With HSE06 ΔSCF on r²SCAN+rVV10 geometries, we obtain for a surface O atom (bonded to 3 Zn, and to Ga of the adsorbate; 1.6 Å below the adsorbate-free surface's top heavy atom) beside intact adsorbed GaEt3 on bare, unpassivated amorphous InGaZnO4 (coverage 0.86 per nm²) (remark: its lab check passed, but had no case like this; one small patch, and a learned potential made the glass; partly dissociated, with a bond stretched by over 18%; at best metastable, as a reacted form is lower) a binding energy Eb of the oxygen 1s level with respect to the vacuum level of the surface without adsorbates (calibrated to one measured line) of 536.40 eV and a ΔBE(O 1s) vs. the substrate peak of 0.36 eV.

With RPBE-D3//r²SCAN+rVV10, we obtain for SiH4 on Ge(100)(2×1) with a single SH and a single H on each dimer, the SH groups aligned on one side of the row (coverage 0.78 per nm², intact) (remark: not checked against measurements) a binding energy to the surface (negative if bound) of -0.17 eV.

Calculations on atomic H adsorbed on Si(111), with one H on each top Si atom (coverage 0.87 per nm², reacted: H2 (with H from the surface, unbound)) with HSE06-D3//r²SCAN+rVV10 (remark: not checked against measurements; other products may be lower) yield a ΔE_ads, reactive, from the gas phase (exothermic < 0) of -1.15 eV.

Calculations on HCl-induced splitting of Ge(OH)F2-OGe(OH)3 (GeO2 model cluster) at its Ge–O bond under aqueous conditions (3 further explicit waters, etchant at 1 mol/L, its parts already together, associative path) with PBE0-D3(BJ)/SMD//B3LYP-D4 (remark: this method missed its lab check) yield a G_rel of the reactant complex (RC) at 25 °C, with the infinitely separated reactants set to zero of 1.5 kJ/mol, a G(TS1) − G(separated reactants) for Ge–Cl formation at 25 °C of 14.1 kJ/mol, a Gibbs free energy at 25 °C of adduct intermediate Int1 referenced to the infinitely separated reactants of -12.3 kJ/mol, a Gibbs free energy ΔG at 25 °C of the second transition state, in which the Ge–O bond forms and hydrogen is transferred, referenced to infinitely separated reactants of 19.2 kJ/mol, a relative Gibbs energy of the adduct INT2 (25 °C, separated reactants as zero) of -0.9 kJ/mol and a Gibbs free energy of TS3 (2 H transfers) relative to the separated reactants at 25 °C of 13.2 kJ/mol.